First-principles data

When CCHCHCHCCHC* on Rh(211) is calculated with rev-vdW-DF2, the d(C_ads–Rh_surf), shortest is 1.98 angstrom and the longest intra-adsorbate C-C bond length is 1.46 angstrom.